Simulation summary

Crystal & Symmetry & System & Functional & Remark & Defect pairing energy (negative when pairing is favourable) [eV] \\
\hline
Ag9Ga2Sn16 & Cm & far pair & optPBE-vdW & doubtful: it includes the strain energy of another functional's geometry & -0.143 \\
trigonal Ta$_3$W$_3$S$_6$SbTe$_5$ & P31m & close pair & rVV10 & doubtful: the cells may differ in a second way, such as a distortion that only some of them made, so their differences needn't come from the stated change & -0.363 \\
monoclinic Zn$_8$CdSe$_9$ & Cm & close pair & r2SCAN & - & 0.078 \\
Cd5HgSbSe5 & R3 & middle pair & HSE06 & doubtful: it includes the strain energy of another functional's geometry & -0.250 \\
monoclinic Ag$_7$HgAl$_4$ & C2/m & far pair & HSE06 & doubtful: it includes the strain energy of another functional's geometry & 0.068 \\
Mg2Zn5CdSe8 & I-4m2 & far pair & PET-OMAD-S (machine-learned potential) & - & -0.028 \\
monoclinic Y$_6$Sc$_6$ON$_{11}$ & C2 & middle pair & HSE06 & doubtful: it includes the strain energy of another functional's geometry & 0.351 \\
Ag9AuSn4 & P1 & middle pair & r2SCAN+SOC & doubtful: it includes the strain energy of another functional's geometry & -0.008 \\